Ni6GeSi2 (P-62m) / MACE-MPA-0 (machine-learned potential) / volume 11.3 Å³ per atom
Li2InSn (Fm-3m) / AM05 / density of states within about 0.2 eV of the Fermi level 0.298 states/eV per atom
TiNb2MoN4 (P-3m1), biaxially strained by -1.5% in the (0001) plane / PET-OMat-S (machine-learned potential) / volume 10.3 Å³ per atom
HfTiSe4 (C2/m), -1.5% biaxial strain in the (001) plane / PBE+D3(BJ) / longest distance from Hf to its first shell of neighbours 2.641 Å / strain normal to the (001) plane 1.042 %